We ran r2SCAN on V$_{3}$Fe$_{2}$Ru$_{2}$ [R-3m] and found that its magnetisation is 0.38 T and its spin polarisation at Fermi level is 2 %.

We ran r2SCAN on Tm2O2(CN2) [P-3m1] and found that its field gradient Vzz (C) is -4.26 ×10²¹ V/m², its field gradient's asymmetry (C) is 0.00, its field gradient Vzz (O) is -0.75 ×10²¹ V/m², its field gradient's asymmetry (O) is 0.00, its quadrupole coupling size (O) is 0.466 MHz and its highest NQR line (O) is 0.140 MHz.

We ran r2SCAN on LiZrPt [Cmcm] and found that its reflectance (450 nm) is 41 %, its reflectance (550 nm) is 46 %, its reflectance (633 nm) is 50 % and its reflectance (650 nm) is 52 %.

When Cs$_{2}$LiMn(CN)$_{6}$ [Fm-3m] is calculated with HSE06, the theoretical least direct gap is 2.55 eV.

We ran r2SCAN on Y$_{2}$NiCu$_{2}$ [C2/m] and found that its field gradient Vzz (Ni) is -3.91 ×10²¹ V/m², its field gradient's asymmetry (Ni) is 0.75, its quadrupole coupling size (Ni) is 15.3 MHz and its highest NQR line (Ni) is 8.35 MHz.

When Mg$_{3}$Co$_{2}$Ga [Fd-3m] is calculated with r2SCAN, the nearest neighbours (Co–Ga) is 2.46 Å and the nearest neighbours (Mg–Co) is 2.81 Å.

We ran r2SCAN+rVV10 on BiNpTe [P4/nmm] and found that its volume is 30.6 Å³/atom.

When Sc$_{4}$C$_{2}$P [Cmcm] is calculated with r2SCAN, the field gradient Vzz (C) is 0.38 ×10²¹ V/m², the field gradient's asymmetry (C) is 0.86, the field gradient Vzz (P) is -3.25 ×10²¹ V/m² and the field gradient's asymmetry (P) is 0.35.

When ordered Hf$_{0.5}$Zr$_{2.5}$Si$_{2}$ [P4/m] is calculated with r2SCAN, the permittivity at 633 nm (ε1) is 3.7 and the permittivity at 633 nm (ε2) is 19.

When ScNi5P [P4/mmm] is calculated with r2SCAN, the elastic constant (C11) is 267 GPa, the elastic constant (C12) is 157 GPa, the elastic constant (C13) is 122 GPa, the elastic constant (C33) is 282 GPa, the elastic constant (C44) is 74.3 GPa and the elastic constant (C66) is 98.4 GPa.

We ran r2SCAN on LaMn$_{2}$B$_{6}$ [Immm] and found that its states at the Fermi level per eV per atom of its element (La 5d) is 0.19, its states at the Fermi level per eV per atom of its element (La 4f) is 0.11, its states at the Fermi level per eV per atom of its element (Mn 3d) is 0.55 and its states at the Fermi level per eV per atom of its element (B 2p) is 0.12.

When shandite Rh3Sn2S2 [R-3m] is calculated with r2SCAN, the field gradient Vzz (Rh) is 1.76 ×10²¹ V/m², the field gradient's asymmetry (Rh) is 0.39, the field gradient Vzz (S) is -1.96 ×10²¹ V/m², the field gradient's asymmetry (S) is 0.00, the quadrupole coupling size (S) is 3.30 MHz and the highest NQR line (S) is 1.65 MHz.

We ran r2SCAN+U on Mn$_{7}$Ti(PO$_{4}$)$_{12}$ [P1] and found that its electrons per atom (filled shells, Mn 3d) is 4.7, its band centre from the Fermi level (filled shells, Mn 3d) is -4.22 eV, its electrons per atom (filled shells, Ti 3d) is 1.9, its band centre from the Fermi level (filled shells, Ti 3d) is -3.99 eV, its electrons per atom (filled shells, P 3p) is 1.0 and its band centre from the Fermi level (filled shells, P 3p) is -5.14 eV.

We ran r2SCAN on Na3Al(PO4)2 [C2/m] and found that its formation energy is -2.62 eV/atom.

We ran r2SCAN+rVV10 on La4GeAs2Te [P2/m] and found that its interband ε2 (0.5 eV) is 26, its interband ε2 (0.75 eV) is 16, its interband ε2 (1 eV) is 12, its interband ε2 (1.25 eV) is 9.5, its interband ε2 (1.5 eV) is 8.8 and its interband ε2 (2 eV) is 7.6.

We ran r2SCAN+rVV10 shifted to the HSE06 gap on CsRb$_{3}$Cu$_{2}$P$_{2}$ [Pm] and found that its refractive index at 589 nm (at 33° from a) is 2.47, its refractive index at 589 nm (at 52° from c) is 2.91 and its refractive index at 589 nm (along b) is 3.15.

When Sr$_{3}$PdGa$_{10}$O$_{20}$ [C2/m] is calculated with r2SCAN, the volume is 12.9 Å³/atom.

We ran r2SCAN on Li$_{2}$NiPdCd$_{2}$In$_{2}$ [P-4m2] and found that its mean Bader charge (Li) is 0.85 e, its mean Bader charge (Ni) is -0.54 e, its mean Bader charge (Pd) is -0.89 e, its mean Bader charge (Cd) is -0.10 e and its mean Bader charge (In) is -0.04 e.

When Ba$_{3}$Cu$_{2}$F$_{12}$ [Pnnm] is calculated with HSE06, the theoretical band gap is 3.16 eV.

We ran r2SCAN on ScNbPt6 [P4/mmm] and found that its plasma frequency is 2.05 eV, its rms Fermi velocity is 4.02 ×10⁵ m/s, its resistivity times mean free path is 58.7 ×10⁻¹⁶ Ω m², its lowest plasma frequency is 1.91 eV, its highest plasma frequency is 2.12 eV and its resistivity times mean free path along best axis is 54.9 ×10⁻¹⁶ Ω m².

We ran r2SCAN+rVV10 on MnMoS$_{4}$ [Cmm2] and found that its field gradient Vzz (Mn) is -2.55 ×10²¹ V/m², its field gradient's asymmetry (Mn) is 0.17, its quadrupole coupling size (Mn) is 20.4 MHz, its highest NQR line (Mn) is 6.08 MHz, its field gradient Vzz (Mo) is -9.54 ×10²¹ V/m² and its field gradient's asymmetry (Mo) is 0.36.

We ran r2SCAN+U on iseite (Mn$_{2}$Mo$_{3}$O$_{8}$) and found that its gap slope with pressure is -25.6 meV/GPa, its theoretical gap slope with log volume is 4.36 eV, its theoretical least direct gap slope with log volume is 4.36 eV, its log moment slope with log volume is 0.09 and its hydrostatic bulk modulus is 170 GPa.

We ran r2SCAN+U on BaMnO$_{3}$ [P6$_{3}$cm] and found that its elastic constant (C11) is 154 GPa, its elastic constant (C12) is 57.9 GPa, its elastic constant (C13) is 12.8 GPa, its elastic constant (C33) is 200 GPa and its elastic constant (C44) is 13.4 GPa.

When RbTl$_{2}$CdCl$_{5}$ [Immm] is calculated with HSE06, the theoretical least direct gap is 4.17 eV, the theoretical band gap with spin-orbit coupling is 3.92 eV and the theoretical least direct gap with spin-orbit coupling is 4.04 eV.

We ran r2SCAN on Mn2Ni3Ir3 [Pmmm] and found that its resistivity times mean free path along worst axis is 17.3 ×10⁻¹⁶ Ω m² and its spin polarisation of current is 3 %.

We ran r2SCAN on YMgAg [P-62m] and found that its reflectance (450 nm) is 58 %, its reflectance (550 nm) is 66 %, its reflectance (633 nm) is 66 % and its reflectance (650 nm) is 66 %.

We ran r2SCAN on NiRh$_{2}$Pd [P4/mmm] and found that its permittivity at 633 nm (ε1) is -21 and its permittivity at 633 nm (ε2) is 26.

We ran r2SCAN shifted to the HSE06 gap on SmGdO$_{2}$Se [P3m1] (remark: 4f levels left out) and found that its onset of direct absorption at 1 per μm is 4.00 eV, its theoretical onset above band gap is 0.84 eV, its onset of direct absorption at 10 per μm is 4.57 eV, its direct absorption at 589 nm is 0.00 per μm and its efficiency of an ideal solar cell 0.5 μm thick by direct absorption is 0.2 %.

When Sr2Pd3Zn6 [P-62m] is calculated with r2SCAN, the unscreened plasma energy of free electrons is 5.20 eV, the least unscreened plasma energy over polarisations is 5.08 eV, the lowest plasmon is 6.74 eV, the plasmonic quality −ε1/ε2 at 633 nm is 0.90, the sunlight absorbed by an opaque piece is 28 % and the daylight through a 10 nm film is 28 %.

We ran r2SCAN+rVV10 shifted to the HSE06 gap on Ba$_{3}$MnUS$_{6}$ [R-3c] and found that its theoretical onset above band gap is 0.31 eV, its onset of direct absorption at 10 per μm is 2.61 eV, its direct absorption at 589 nm is 0.00 per μm and its efficiency of an ideal solar cell 0.5 μm thick by direct absorption is 13.1 %.

We ran r2SCAN+rVV10 on vacancy-ordered double perovskite PtCs2Cl6 [Fm-3m] and found that its mean Bader charge (Cs) is 0.87 e, its mean Bader charge (Pt) is 1.07 e and its mean Bader charge (Cl) is -0.47 e.

We ran r2SCAN+rVV10 on Cs3PmBi2Te6 [C2/m] and found that its electron density of states mass is 0.76 m_e, its effective density of conduction states at 300 K is 1.7e+19 per cm³, its distance to the next conduction band is 0.34 eV, its hole mass is 1.2 m_e, its hole density of states mass is 4.0 m_e and its effective density of valence states at 300 K is 2e+20 per cm³.